Calculated properties

* Sc4SiGeTe2 (P2/m): DFT (PBEsol) volume per atom 22.2 Å³ per atom
* Sc<sub>2</sub>In<sub>3</sub>AlN<sub>6</sub> (P3m1, trigonal): DFT (PBEsol) volume per atom 11.4 Å³ per atom
* CoPd (Pmma, orthorhombic), -1.5% isotropic strain within the (001) plane: MEAM (force field) ΔE vs. the undeformed cell 11.09 meV per atom, direction-averaged in-plane stress σ<sub>ip</sub> (positive for tension) -9.479 GPa
* L12 Ni<sub>3</sub>Ge (Pm-3m, cubic): PBEsol+DMFT largest lasting magnetic moment of any d shell in the paramagnetic regime 0.085 μ_B, largest equal-time local magnetic moment of any d shell 1.005 μ_B, quasiparticle mass renormalisation 1.554
* Cd3Be2SSe4 (R3m): DFT (r2SCAN) density ρ 4.999 g/cm³, mean nearest-neighbor separation 2.394 angstrom, lattice parameter a 4.001 angstrom, cell parameter along the c axis 50.56 angstrom, mean distance between the beryllium site and the 4 closest atoms 2.353 angstrom
* La<sub>2</sub>BiTe (Fddd, orthorhombic): r2SCAN+SOC density of states within about 0.4 eV of the Fermi energy 0.526 states/eV per atom
* Co<sub>3</sub>Ge<sub>2</sub>S<sub>2</sub> (R-3m, rhombohedral), strained +4.5% in shear between [0001] and [1-100]: DFT (r2SCAN) calculated E<sub>gap</sub> 0.00 eV
* BST 50/50 (BaSrTi<sub>2</sub>O<sub>6</sub>) (P4/mmm, tetragonal): DFT (r2SCAN) volume per atom 12.4 Å³ per atom